Calculated properties

The (B_Si–V_Ge) defect complex in zincblende SiGe [F-43m] (an ordered alloy, net spin 1 μB at charge 0 and 0 μB at charge -1) was studied in hybrid DFT (HSE06) (remark: the same atoms are lower as another defect; the spin is unsure; such energies were too low in their lab check), where its vertical emission energy if radiative (electron capture at charge 0) equals 0.34 eV, its vertical photoionization energy (electron release from charge -1) equals 0.88 eV, its vertical emission energy if radiative (hole capture at charge -1) equals 0.22 eV and its vertical photoionization energy (hole release from charge 0) equals 0.75 eV.